With r2SCAN+rVV10, we obtain for cubic LiKBr2 (No. 227) a magnetic moment of 0.00 μB/atom.